According to RPA@r2SCAN, Nb2MoRu in Fm-3m (remark: doubtful: it includes the strain energy of another functional's geometry) has a formation energy of -0.28 eV/atom.
At the SCAN level, tetragonal FePt6Ag in P4/mmm, No. 123 (remark: doubtful: it includes the strain energy of another functional's geometry) shows a formation energy of -0.21 eV/atom.
At the PET-OMAD-S (machine-learned potential) level, orthorhombic Cu2SnSiP4 in Aem2, No. 39 shows a formation energy of -0.06 eV/atom.
At the PET-OMat-S (machine-learned potential) level, orthorhombic Cr3Fe5 in Cmmm, No. 65 shows a formation energy of 0.11 eV/atom.
According to DFT-HSE06, orthorhombic RhPtCu2Al2 in Fmm2, No. 42 has a formation energy of -0.29 eV/atom.
At the DFT-r2SCAN level, hexagonal Fr3Bi in P6_3/mmc, No. 194 shows a formation energy of -0.43 eV/atom.
According to DFT-HSE06, orthorhombic Cr3Pt13 in Amm2, No. 38 (remark: not the ground state; doubtful: it includes the strain energy of another functional's geometry) has a formation energy of -0.24 eV/atom.
According to DFT (LDA), Li2CdSiSe4 in Pmn21 (remark: doubtful: it includes the strain energy of another functional's geometry) has a formation energy of -0.80 eV/atom.
According to DFT-PBEsol, monoclinic Rb2Li2HfTe4 in C2/m, No. 12 has a formation energy of -0.99 eV/atom.
According to MACE-MPA-0 (machine-learned potential), tetragonal Rh2Pt2Ni3Al7 in P4/mmm, No. 123 has a formation energy of -0.86 eV/atom.
At the DFT-HSE06 level, cubic TiBiO3 in Pm-3m, No. 221 (remark: doubtful: it includes the strain energy of another functional's geometry) shows a formation energy of -1.92 eV/atom.
According to BEEF-vdW, tetragonal NbV4Pd5 in P4/mmm, No. 123 has a formation energy of -0.15 eV/atom.
According to rev-vdW-DF2, LaIrGe2 in Cmcm has a formation energy of -0.73 eV/atom.
According to DFT-r2SCAN, orthorhombic Al2NbB4 in Immm, No. 71 has a formation energy of -0.26 eV/atom.
At the DFT-r2SCAN level, RuAsSe in P21 shows a formation energy of -0.52 eV/atom.
According to DFT-r2SCAN, rhombohedral YNi4Ga2Al in R-3m, No. 166 has a formation energy of -0.53 eV/atom.
According to DFT-PBEsol, tetragonal Nb3Fe2Ni in I4/mmm, No. 139 has a formation energy of -0.05 eV/atom.
According to DFT-HSE06, tetragonal Nb2Rh2AlSb in I-42d, No. 122 has a formation energy of -0.76 eV/atom.
At the DFT-r2SCAN level, Co2NiPd in P4/nmm shows a formation energy of 0.02 eV/atom.
At the DFT-r2SCAN level, trigonal ScInPbCl6 in P312, No. 149 shows a formation energy of -1.74 eV/atom.
At the DFT-HSE06 level, tetragonal CdSn2Se3 in I4/mmm, No. 139 (remark: doubtful: it includes the strain energy of another functional's geometry) shows a formation energy of -0.45 eV/atom.
At the PET-OMat-S (machine-learned potential) level, tetragonal Au7Li in I4/mmm, No. 139 shows a formation energy of -0.19 eV/atom.
At the DFT-PBEsol level, tetragonal YCrRh6 in P4/mmm, No. 123 shows a formation energy of -0.28 eV/atom.
At the DFT (LDA) level, ZnCu7 in Fm-3m shows a formation energy of -0.04 eV/atom.